Simulation summary

Task: estimate the LAK with a full core hole on r2SCAN geometries result for an O atom (neighbours Ga at 1.83 Å (which has 4 O), Zn at 1.96 Å (4 O), In at 2.13 Å (6 O)) in amorphous InGaZnO4 quenched at 270 K/ps (defect-free, melt-quenched sample 1, broadened by 1 eV, energy scale aligned to the experimental peak of ZnO) (remark: such values missed their lab check; a learned potential made the glass).
Answer: O K-edge onset energy (σ = 0.25 Mb) 532.15 eV, E_centroid (O K-edge XAS, 528–548 eV) 538.23 eV, oxygen K-edge absorption peak energy (1st of 2 peaks) 534.0 eV and O K-edge XAS peak position (peak 2 of 2) 538.2 eV